First-principles data

gas-phase reaction MoO2(OEt)2 → MoO2(OEt) + OEt by ωB97M(2)//PBE0-D3(BJ) (remark: not checked against measurements) → bond dissociation enthalpy at 298 K 407.7 kJ/mol
gas-phase reaction Zn(OtBu)2 → Zn(OtBu) + OtBu by PBE0-D3(BJ) (remark: not checked against measurements) → bond dissociation enthalpy at 298 K 340.2 kJ/mol, reaction entropy at 298 K and 1 bar 184 J/(mol K)
gas-phase reaction ZrBr(OMe)3 → ZrBr(OMe)2 + OMe by CCSD(T)//PBE0-D3(BJ) (remark: not checked against measurements) → bond dissociation enthalpy at 298 K 478.8 kJ/mol
gas-phase reaction Zr(OMe)3(SH) → Zr(OMe)3 + SH by PBE0-D3(BJ) (remark: not checked against measurements) → bond dissociation enthalpy at 298 K 375.7 kJ/mol, reaction entropy at 298 K and 1 bar 154 J/(mol K)
the gas-phase reaction ZnMe(acac) → Zn(acac) + Me, acac: acetylacetonato by ωB97M-V//PBE0-D3(BJ) (remark: this method missed its lab check) → bond dissociation enthalpy at 298 K 314.8 kJ/mol, Gibbs energy of reaction at 298 K and 1 bar 272 kJ/mol, Gibbs energy of reaction at 500 K and 1 bar 241 kJ/mol, Gibbs energy of reaction at 700 K and 1 bar 210 kJ/mol
gas-phase reaction AlH3(SMe2) → AlH3 + Me2S by ωB97M-V//PBE0-D3(BJ) (remark: this method missed its lab check) → bond dissociation enthalpy at 298 K 88.1 kJ/mol, Gibbs energy of reaction at 298 K and 1 bar 48 kJ/mol, Gibbs energy of reaction at 500 K and 1 bar 21 kJ/mol, Gibbs energy of reaction at 700 K and 1 bar -5 kJ/mol
gas-phase reaction ScCp2(NH2) → ScCp2 + NH2 by ωB97M-V//PBE0-D3(BJ) (remark: not checked against measurements) → bond dissociation enthalpy at 298 K 386.5 kJ/mol, Gibbs energy of reaction at 298 K and 1 bar 335 kJ/mol, Gibbs energy of reaction at 500 K and 1 bar 302 kJ/mol, Gibbs energy of reaction at 700 K and 1 bar 269 kJ/mol
gas-phase reaction SnF4(CO) → SnF4 + CO by r2SCAN-D4//PBE0-D3(BJ) (remark: not checked against measurements) → bond dissociation enthalpy at 298 K 27.9 kJ/mol